First-principles data

Within r2SCAN ΔSCF on r2SCAN+rVV10 geometries, a surface O atom (bonded to 2 Ru; level with the surface's top heavy atom; one of 6 alike) of pristine RuO2 (110) facet is found to have a core-level O 1s binding energy (from the Fermi level, calibrated to one measured line) of 528.42 eV, a core-level O 1s binding-energy shift (relative to the substrate's own line) of -0.95 eV, an initial-state part of the O 1s shift (relative to the substrate's own line) of -0.24 eV and a final-state (screening) part of the O 1s shift (relative to the substrate's own line) of -0.71 eV.